First-principles data

WC run on ordered MgCd0.5Zn0.5SO (No. 6) (remark: doubtful: it includes the strain energy of another functional's geometry) finished: energy of mixing from Mg2CdZnO4 and Mg2CdZnS4 in the Pm structure = 44.42 meV/atom